First-principles data

At the TASK on r²SCAN+rVV10 geometries level, a shorted capacitor of tetragonal (P4mm) BaTiO3 (001) between SrO-ended SrRuO3(001) electrodes (13 cation planes thick, ending in TiO2, cubic perovskite SrRuO3 strained to fit the film, abrupt single-domain model) (remark: the same calculation in r2SCAN+rVV10 missed its lab check; includes any change in the interface's bonding) shows a change in electron barrier height on polarisation reversal (pointing away from the electrode minus towards it) of 0.61 eV.
At the r²SCAN+rVV10 level, a shorted metal-insulator-metal capacitor with VN(110) electrodes and a wurtzite AlN(0001) dielectric (single-domain film of 8 cation layers, sharp interfaces, rocksalt VN electrodes strained to the film lattice) (remark: this method missed its lab check; the electrode is strained by up to 7.3%; an electrode reconstructed; includes any change in the interface's bonding) shows a change in electron barrier height on polarisation reversal (pointing away from the electrode minus towards it) of 0.51 eV, an electron barrier for polarization away from the electrode minus that for polarization toward it, with the difference scaled to a thick film of 0.52 eV and an effective screening length of 0.017 Å.
According to r²SCAN+rVV10, a wurtzite AlN(0001) film sandwiched between two W(110) electrodes under short-circuit boundary conditions (8 cation layers thick, bcc W strained to match the film, abrupt interfaces, single domain) (remark: this method missed its lab check; includes any change in the interface's bonding) has a change in electron barrier height on polarisation reversal (pointing away from the electrode minus towards it) of -0.86 eV, an electron barrier for polarization away from the electrode minus that for polarization toward it, with the difference scaled to a thick film of -0.83 eV and an effective screening length of -0.027 Å.
According to PBEsol on r²SCAN+rVV10 geometries, FE HfO2(001) (Pca2_1) between Ni-terminated NiSi2(001) plates with no voltage across them (8 cation layers thick, fluorite-type NiSi2 strained to match the film, abrupt interfaces, single domain, polarization relative to cubic fluorite) (remark: the same calculation in r2SCAN+rVV10 missed its lab check; the electrode is strained by up to 6.7%; includes any change in the interface's bonding) has a change in electron barrier height on polarisation reversal (pointing away from the electrode minus towards it) of -0.13 eV.